{"compound": "Rh thermal ALD on Rh(111) (precursor: Rh(C5H4Et)(CO)2, reactant: H2O2)", "system": "doses: 10 Pa for 2 s then 100 Pa for 10 s, with 5 s purges", "method": "a mean-field microkinetic model on rev-vdW-DF2 (worse than guessing on published processes)", "remark": "this model missed its lab check; the model has no sink for the precursor's carbon, so any that stays limits growth; by-products leave only because the model's crowding weakens their binding; self-limited growth", "net growth per cycle (GPC) of Rh at 300 °C [atoms/nm²]": 3.9, "net growth per cycle (GPC) of Rh at 400 °C [atoms/nm²]": 8.8}